1. zinc-blende InAs (F-43m), Cd atom occupying an In lattice site (Cd_In), charge -1, no free-carrier scattering, 1e20 defects/cm³: PBEsol (partly with r2SCAN force constants) + T-matrix and Boltzmann transport (remark: the same calculation in r2SCAN missed its lab check on dopants that give free carriers; the defect's scattering is probably a little low; the host's gap nearly or wholly closes in this functional) reduction of the lattice thermal conductivity at 300 K 16 %, added thermal resistivity at 300 K 8.8 m K/kW